Sr3Ga5 [Cmcm] by DFT (r2SCAN) → reflectance (450 nm) 62 %, reflectance (550 nm) 54 %, reflectance (633 nm) 54 %, reflectance (650 nm) 53 %
La$_6$CoRh$_2$Ir [#146] by DFT (r2SCAN) → reflectance (450 nm) 50 %, reflectance (550 nm) 50 %, reflectance (633 nm) 51 %, reflectance (650 nm) 52 %
Y$_2$NiCu$_3$Ge$_4$ [#115] by DFT (r2SCAN) → reflectance (450 nm) 51 %, reflectance (550 nm) 52 %, reflectance (633 nm) 54 %, reflectance (650 nm) 54 %
LaY$_2$InN [#123] by DFT (r2SCAN) → reflectance (450 nm) 49 %, reflectance (550 nm) 49 %, reflectance (633 nm) 50 %, reflectance (650 nm) 52 %
ScCoNi [#74] by DFT (r2SCAN) → reflectance (450 nm) 55 %, reflectance (550 nm) 63 %, reflectance (633 nm) 63 %, reflectance (650 nm) 64 %
Pd$_5$ZnAl$_2$ [#139] by DFT (r2SCAN) → reflectance (450 nm) 52 %, reflectance (550 nm) 60 %, reflectance (633 nm) 64 %, reflectance (650 nm) 64 %
Y$_2$ScIn$_9$ [#123] by DFT (r2SCAN) → reflectance (450 nm) 66 %, reflectance (550 nm) 71 %, reflectance (633 nm) 72 %, reflectance (650 nm) 72 %
TiNb$_2$Ga$_2$ [#127] by DFT (r2SCAN) → reflectance (450 nm) 47 %, reflectance (550 nm) 46 %, reflectance (633 nm) 49 %, reflectance (650 nm) 49 %